Calculated properties

Mn₅VTa₆ [Cmmm]
functional: r²SCAN
plasma frequency: 3.76 eV
rms Fermi velocity: 4.41 ×10⁵ m/s
resistivity times mean free path: 17.2 ×10⁻¹⁶ Ω m²
lowest plasma frequency: 3.41 eV
highest plasma frequency: 3.98 eV
resistivity times mean free path along best axis: 15.2 ×10⁻¹⁶ Ω m²

ZnMnTa [R3̄m]
functional: r²SCAN
mean Bader charge (Ta): 0.61 e
mean Bader charge (Mn): -0.20 e
mean Bader charge (Zn): -0.41 e

Ra2MgBi2 [Ibam]
functional: r²SCAN+rVV10
field gradient Vzz (Ra): -6.75 ×10²¹ V/m²
field gradient's asymmetry (Ra): 0.06
field gradient Vzz (Mg): -0.115 ×10²¹ V/m²
field gradient's asymmetry (Mg): 0.69
quadrupole coupling size (Mg): 0.552 MHz
highest NQR line (Mg): 0.154 MHz

Ba2PbThO6 [P21/c]
functional: r²SCAN
volume: 17.0 Å³/atom

W₂CrO₆ [P3]
functional: r²SCAN+U
hole mass (in the ab plane): 3.0 m_e
hole mass (along c): 4.0 m_e

Cs2ZrCl8 [C2/m]
functional: r²SCAN+rVV10 shifted to the HSE06 gap
onset of direct absorption at 1 per μm: 4.27 eV
calculated onset above band gap: 0.16 eV
onset of direct absorption at 10 per μm: 4.34 eV
direct absorption at 589 nm: 0.00 per μm
efficiency of an ideal solar cell 0.5 μm thick by direct absorption: 0.0 %

Sn₂Ni₄LaCa [P6̄m2]
functional: r²SCAN
electrons per atom (filled shells, Sn 5s): 1.4
band centre from the Fermi level (filled shells, Sn 5s): -8.26 eV
electrons per atom (filled shells, Sn 5p): 3.3
band centre from the Fermi level (filled shells, Sn 5p): -3.14 eV

Ru₂MnTa₃ [Cmmm]
functional: r²SCAN
field gradient Vzz (Mn): 1.98 ×10²¹ V/m²
field gradient's asymmetry (Mn): 0.14
quadrupole coupling size (Mn): 15.8 MHz
highest NQR line (Mn): 4.71 MHz